First-principles data

CaNiAl₄ in Cmcm was studied in r²SCAN, where its density ρ equals 3.28 g/cc, its cohesive energy of the solid equals 3.94 eV per atom and its DOS(EF) equals 0.299 per eV per atom.
Within r²SCAN, SrAlGe in P6₃/mmc is found to have a density ρ of 4.06 g/cc, a ΔE vs. competing phases of 15 meV per atom, a cohesive energy of the solid of 3.63 eV per atom and a DOS(EF) of 0.38 per eV per atom.
Within GGA-PBE, inverse perovskite Ba₃GeO in Pnma is found to have a density ρ of 5.28 g/cc, a ΔE vs. competing phases of -20 meV per atom and a cohesive energy of the solid of 3.84 eV per atom.
Ba2SnP4 in I-42d was studied in r²SCAN, where its density ρ equals 4.19 g/cc, its ΔE vs. competing phases equals 61 meV per atom and its cohesive energy of the solid equals 3.79 eV per atom.
Within r²SCAN, BaAgSb₂ in I4/mmm is found to have a density ρ of 6.52 g/cc, a cohesive energy of the solid of 3.11 eV per atom and a DOS(EF) of 0.731 per eV per atom.
TlAuTe₂ in P4/mbm was studied in GGA-PBE, where its density ρ equals 8.04 g/cc, its ΔE vs. competing phases equals -3 meV per atom, its cohesive energy of the solid equals 2.65 eV per atom and its DOS(EF) equals 0.03 per eV per atom.
Within r²SCAN+D4, OH₂SeCl₂ in P1 is found to have a density ρ of 2.58 g/cc and a ΔE vs. competing phases of 94 meV per atom.
NiTe2 in Pa-3 was studied in r²SCAN, where its density ρ equals 7.98 g/cc. When NiTe2 (melonite, P-3m1) is measured, the density is 7.575 g/cm³ (X-ray density).